DFT results

LaYCu2Ni2 in P-3m1 was studied in DFT-PBEsol, where its density of states within about 0.2 eV of the Fermi level equals 0.671 states/eV per atom. Within vdW-DF-C09, BaMg5Ni2 in Immm is found to have a density of states within about 0.2 eV of the Fermi level of 0.623 states/eV per atom.